Calculated properties

[scalar-relativistic r2SCAN] an isolated pair of neutral Y and Pt atoms, lowest electronic state found, classical scattering by the repulsive part of the potential, Pt striking Y at rest, by laboratory energy (remark: not checked against measurements): Sn(E = 319 eV) = 677 eV Å², Sn(E = 958 eV) = 1370 eV Å², Sn(E = 3194 eV) = 2680 eV Å², Sn(E = 9583 eV) = 4450 eV Å²